In4Al2P3Sb2As (R3) / MS0 (remark: doubtful: it includes the strain energy of another functional's geometry) / ΔH_mix relative to In4Al2P3As3 (R3) and In4Al2P3Sb3 (R3): 7.714 meV per atom